Simulation summary

## zirconium molybdenum niobium nitride ZrMoNbN3 (#156)
revTPSS results
remark: doubtful: it includes the strain energy of another functional's geometry
heat of formation: -0.95 eV per atom

## Al6P2As3Sb (P-4m2)
HISS results
remark: doubtful
average electron effective mass: 0.31 mₑ

## La2Pb2S3OCl2 (Pm)
r2SCAN meta-GGA results
heat of formation: -1.98 eV per atom

## VMo3 (Fm-3m), on the lattice of VCr3
r2SCAN meta-GGA results
average nearest-neighbor distance: 2.473 Å
mean distance between the molybdenum site and the 8 closest atoms: 2.473 Å